Crystal  Case  Functional  Remark  Result
a-GaZnO (Ga:Zn = 1:2)  Ga atom (bonded to 4 O; 3.09 Å from the defect) at interstitial H (charge +1; as a hydroxyl; nearest metals Zn at 2.5 Å, Zn at 2.7 Å, Zn at 2.8 Å, Ga at 2.8 Å and Ga at 3.1 Å)  r²SCAN  such values missed their lab check; a learned potential made the glass; includes a lasting rearrangement of the glass  ⁷¹Ga NMR quadrupolar coupling parameter C_Q -16.4 MHz; quadrupolar asymmetry parameter η$_Q$ 0.80
Si(100)-(2×1):H with one H per dimer atom  inhibitor layer of aniline (bound by aniline → C6H6N* + H*, opening a bond of the surface), supercell area of 1.18 nm²  rev-vdW-DF2//r²SCAN+rVV10  r2SCAN+rVV10 missed its lab check on layers' densities and losses; this layer may not form  saturation coverage θ$_{sat}$ (filled until no sites remain or further molecules gain over 0.5 eV less than the first) 3.4 molecules per nm²
gaseous Ru(CO)2(PMe3)⁺  doublet, cation of: dicarbonyl(trimethylphosphine)ruthenium  ωB97X-D3(BJ)  -  charge on the Ru atom from Hirshfeld population analysis (HPA) 0.39 e; minimum Hirshfeld charge on a single CO ligand 0.03 e; highest sum of the C and O Hirshfeld charges within one carbonyl ligand 0.10 e; Hirshfeld charge on the trimethylphosphine ligand 0.48 e; Hirshfeld spin population ρ$_{spin}$(Ru) 0.98; Hirshfeld spin density on each carbonyl ligand 0.00
non-crystalline SiO$_2$ with 4.1 surface OH groups per square nanometer  reaction O-H* + AlMe2(OiPr) → O-AlMe(OiPr)* + CH4 (AlMe2(OiPr) = isopropoxodimethylaluminium) at a full inhibitor layer of (dimethylamino)trimethylsilane (bound by SiMe3(NMe2) + H* → SiC3H9* + C2H7N; 2.8 per nm²), less one molecule per cell,, supercell area of 1.45 nm²  optB88-vdW//r²SCAN+rVV10  not checked against measurements; one patch of a glass that a learned potential made; the separated products may be too high; the slab has a lower form  ΔE$_{rxn}$ (separated reactants → separated products) -2.13 eV
non-crystalline TiO$_2$ with 4.1 surface OH groups per square nanometer  tetrakis(dimethylamido)hafnium adsorbed on a full inhibitor layer of butanethiol (bound by BuSH + OH* → C4H9S* + H2O; 2.7 per nm²), surface cell area 1.46 nm², p = 10 Pa  transition-state theory on rev-vdW-DF2//r²SCAN+rVV10  not checked against measurements; one patch of a glass that a learned potential made; with estimated vibrations  base-10 logarithm of the equilibrium fractional coverage of the intact adsorbate at 250 °C, without reactions -4.3
gas-phase dissociative electron attachment e⁻ + ZrCl3(NHMe) → ZrCl3⁻ + NHMe  -  B2GP-PLYP-D3(BJ)//ωB97X-D3(BJ)  not checked against measurements; a ground state's spin is unsure; spin-contaminated  thermodynamic threshold (T = 0 K) 2.83 eV
a shorted capacitor of wurtzite Al0.75Sc0.25N (0001) between Ta-ended TaC(111) electrodes  8 cation planes thick, ordered alloy with zigzag chains of the rarer cation, rock-salt TaC strained to fit the film, abrupt single-domain model  r²SCAN+rVV10  not checked against measurements  out-of-plane polarization ratio P$_{mid}$-film/P$_{bulk}$ 96 %
wurtzite AlN with 16.7% Be and 16.7% Ge on the cation sublattice  σ = 0, single SQS configuration, Al$_{32}$Be$_8$Ge$_8$N$_{48}$  r²SCAN  -  c-axis longitudinal acoustic velocity with piezoelectric stiffening 10.32 km/s